{"formula": "surface reaction between adsorbed Rh(acac)2 and O yielding Rh(acac)* and CH3C(O)2CHC(CH3)O* at Rh(100)", "case": "acac: acetylacetonate", "xc": "rev-vdW-DF2", "remark": "the barrier may be too low, as DFT didn't follow the whole path; DFT didn't follow the whole path", "breaking Rh-O bond distance at the TS [Å]": 3.45, "length of the forming C-O bond in the transition state [Å]": 1.77, "magnitude of the imaginary vibrational wavenumber at the saddle point, slab kept rigid [1/cm]": 346, "net QTAIM charge on the adsorbate in the transition state [e]": -1.17, "ΔZPE‡ (forward) [eV]": 0.00}